DFT results

Calculations on sulfur hopping between interstitial positions in rutile GeO₂ (P4₂/mnm) (path: the lowest for long-range travel along one line, charge 0) with HSE06 (remark: a rival form or path lies close; not checked against measurements) yield a ΔV_m (> 0 if the migration barrier rises under compression) of -1.9 Å3, a biaxial strain sensitivity of the activation energy for migration, (001) plane, tension positive of 136 meV/% and a dE_m/dε (uniaxial stress ∥ [100], tensile ε > 0) of 37 meV/%. Calculations on Ti migration by the interstitial mechanism in zinc-blende InP (F-43m) (path: the lowest for long-range travel, charge +4) with HSE06 (remark: the same calculation in r2SCAN missed its lab check) yield a ΔV_m (> 0 if the migration barrier rises under compression) of 3.8 Å3, a biaxial strain sensitivity of the activation energy for migration, (001) plane, tension positive of -15 meV/%, a minimum strain derivative of the migration barrier over orientations, uniaxial stress along [110] (tensile strain positive) of -14 meV/% and a highest change in migration barrier per unit tensile strain over all orientations, uniaxial stress along [110] of -1 meV/%. With HSE06, we obtain for diffusion of beryllium-site magnesium via beryllium vacancies in wurtzite BeO (path: the lowest for long-range travel within one plane, charge -2) (remark: a rival form or path lies close; not checked against measurements) a ΔV_m (> 0 if the migration barrier rises under compression) of 0.1 Å3, a biaxial strain sensitivity of the activation energy for migration, (001) plane, tension positive of 33 meV/%, a minimum strain derivative of the migration barrier over orientations, uniaxial stress along [100] (tensile strain positive) of -19 meV/% and a highest change in migration barrier per unit tensile strain over all orientations, uniaxial stress along [100] of 75 meV/%. Calculations on cobalt hopping between interstitial positions in rhombohedral perovskite AlLaO₃ (path: the lowest for long-range travel, charge 0) with PBEsol (remark: rough, as the host's stress is far from linear; a rival form or path lies close; depends on the cell's size; not checked against measurements) yield a ΔV_m (> 0 if the migration barrier rises under compression) of 5.1 Å3.